Calculated properties

gas-phase reaction W2O2F8 → 2 WOF4
functional: rev-vdW-DF2//PBE0-D3(BJ)
remark: not checked against measurements
reaction enthalpy for dissociation at 298 K: 39.9 kJ mol⁻¹